Calculated properties

According to r2SCAN meta-GGA, GaAl4P5 [I-4m2] has an aggregate shear-wave velocity V_S of 4.434 km/s and a Debye temperature derived from elastic moduli of 536.4 K.

According to DFT (PBEsol), CrMnP2 [P63/mmc] has an aggregate shear-wave velocity V_S of 4.458 km/s and a Debye temperature derived from elastic moduli of 644.3 K.

At the DFT (PBEsol) level, CuPt-ordered In2PAs [R3m] shows an aggregate shear-wave velocity V_S of 2.363 km/s and a Debye temperature derived from elastic moduli of 262.3 K.

At the MACE-MPA-0 (machine-learned potential) level, AgCuIn2S4 [P1] shows an aggregate shear-wave velocity V_S of 1.902 km/s and a Debye temperature derived from elastic moduli of 222.4 K.

At the r2SCAN meta-GGA level, Br5Ga2IK2 [P1] shows an aggregate shear-wave velocity V_S of 1.073 km/s and a Debye temperature derived from elastic moduli of 109.9 K.

At the r2SCAN meta-GGA level, MoMnGaC [P-3m1] shows an aggregate shear-wave velocity V_S of 3.546 km/s and a Debye temperature derived from elastic moduli of 508.8 K.

According to HSE06 hybrid DFT, AsNO [I212121] (on the lattice of PNO) has an aggregate shear-wave velocity V_S of 2.460 km/s and a Debye temperature derived from elastic moduli of 353.0 K.

At the DFT (PBEsol) level, MnPd2Pt9 [P4/mmm] (on the lattice of MnCo2Pt9) shows an aggregate shear-wave velocity V_S of 2.233 km/s and a Debye temperature derived from elastic moduli of 308.9 K.

According to DFT (PBEsol), AuSnSr2 [Amm2] has an aggregate shear-wave velocity V_S of 1.488 km/s and a Debye temperature derived from elastic moduli of 157.1 K.

According to DFT (PBEsol), CrIr2Ni9 [P4/mmm] has an aggregate shear-wave velocity V_S of 3.108 km/s and a Debye temperature derived from elastic moduli of 463.0 K.

At the PET-OMat-S (machine-learned potential) level, Cu2CdGeS2Te2 [Ama2] shows an aggregate shear-wave velocity V_S of 1.961 km/s and a Debye temperature derived from elastic moduli of 224.8 K.

At the DFT (PBEsol) level, ZrSi (zirconium monosilicide) [Cmmm] (on the lattice of TiSi) shows an aggregate shear-wave velocity V_S of 3.904 km/s and a Debye temperature derived from elastic moduli of 538.2 K.

According to r2SCAN meta-GGA, Y2CrPt3Si4 [P-4m2] has an aggregate shear-wave velocity V_S of 2.672 km/s and a Debye temperature derived from elastic moduli of 345.8 K.

According to DFT (PBEsol), Bi2CuU [P4/nmm] (remark: not the ground state) has an aggregate shear-wave velocity V_S of 1.571 km/s and a Debye temperature derived from elastic moduli of 183.4 K.

According to MACE-MPA-0 (machine-learned potential), FeWP2 [P-6m2] has an aggregate shear-wave velocity V_S of 3.375 km/s and a Debye temperature derived from elastic moduli of 478.8 K.

According to MACE-MPA-0 (machine-learned potential), Ge2IrLaMg [F222] (F222 order) has an aggregate shear-wave velocity V_S of 2.392 km/s and a Debye temperature derived from elastic moduli of 292.0 K.

According to WC, V2Cu [Fmmm] has an aggregate shear-wave velocity V_S of 2.834 km/s and a Debye temperature derived from elastic moduli of 409.4 K.

According to r2SCAN meta-GGA, BrINa2 [P4/mmm] has an aggregate shear-wave velocity V_S of 1.815 km/s and a Debye temperature derived from elastic moduli of 192.4 K.

At the SevenNet-0 (machine-learned potential) level, MgRhF6 [P-3] shows an aggregate shear-wave velocity V_S of 2.338 km/s and a Debye temperature derived from elastic moduli of 318.6 K.

At the r2SCAN meta-GGA level, Ge2H6KTl [Pm] shows an aggregate shear-wave velocity V_S of 1.167 km/s and a Debye temperature derived from elastic moduli of 150.7 K.

At the DFT (PBEsol) level, Pd2Si2U [I4/mmm] shows an aggregate shear-wave velocity V_S of 2.504 km/s and a Debye temperature derived from elastic moduli of 328.9 K.

According to PET-OMat-S+D3(BJ) (machine-learned potential), CdCu2SiTe4 [Ama2] has an aggregate shear-wave velocity V_S of 1.825 km/s and a Debye temperature derived from elastic moduli of 202.2 K.

At the DFT (PBEsol) level, Rb2LaInO4 [P2/m] (on the lattice of Rb2LaYO4) shows an aggregate shear-wave velocity V_S of 2.432 km/s and a Debye temperature derived from elastic moduli of 308.1 K.

At the DFT (PBEsol) level, CsNa2P [Pmmn] shows an aggregate shear-wave velocity V_S of 1.734 km/s and a Debye temperature derived from elastic moduli of 183.1 K.

At the r2SCAN meta-GGA level, GdKSSe [P2/m] shows an aggregate shear-wave velocity V_S of 2.442 km/s and a Debye temperature derived from elastic moduli of 264.8 K.

According to PET-OMat-S (machine-learned potential), Co4GeMn3 [Cmcm] has an aggregate shear-wave velocity V_S of 3.378 km/s and a Debye temperature derived from elastic moduli of 496.7 K.

At the MACE-MPA-0 (machine-learned potential) level, Ru2In3Pb [Pmna] shows an aggregate shear-wave velocity V_S of 2.092 km/s and a Debye temperature derived from elastic moduli of 246.9 K.

At the PET-OMat-S (machine-learned potential) level, AgAuBr2CuI2 [Aem2] shows an aggregate shear-wave velocity V_S of 0.887 km/s and a Debye temperature derived from elastic moduli of 93.33 K.

According to DFT (PBEsol), CrCu3 [I4/mmm] has an aggregate shear-wave velocity V_S of 2.843 km/s and a Debye temperature derived from elastic moduli of 413.5 K.

According to PET-OMat-S (machine-learned potential), PbPt6Ta [Amm2] has an aggregate shear-wave velocity V_S of 1.581 km/s and a Debye temperature derived from elastic moduli of 207.1 K.

At the DFT (PBEsol) level, AgTe2Y [C2/m] shows an aggregate shear-wave velocity V_S of 1.645 km/s and a Debye temperature derived from elastic moduli of 177.9 K.

According to PET-OMat-S (machine-learned potential), BiInPd4Sb2 [Cm] (Cm order) has an aggregate shear-wave velocity V_S of 1.534 km/s and a Debye temperature derived from elastic moduli of 185.7 K.